Simulation summary

## Al12AgCu (C2/m)
GAM results
remark: doubtful: it includes the strain energy of another functional's geometry
E_mix (ref. AgAl6 and CuAl6, both R-3m): 4.387 meV atom⁻¹